Calculated properties

Formula	Symmetry	System	Method	Remark	Total magnetization of the cell [μ_B]	Largest atomic spin magnetic moment [μ_B]
K2CdCl4	C2/m, #12	Se incorporated on the Cl sublattice (Se(Cl)) (next to 2 Cd), substitution level 1/16	DFT (LDA)	-	1	0.736
brownmillerite Ca2Al2O5	-	Bi incorporated on the Ca sublattice (Bi(Ca)), substitution level 1/8	rSCAN	-	1	0.421
MgZrTa2O8	P2	neutral Ta vacancy (site 1 of 2), 24-atom cell	DFT-r2SCAN	-	5	1.119
Zn3Ga2Si3N8	Cmm2, #35	Sb incorporated on the Zn sublattice (Sb(Zn)) (4-fold site), substitution level 1/6	OFR2	doubtful: the moment doesn't fit the electron count, so bands are partly filled on this k-mesh	0.851	0.210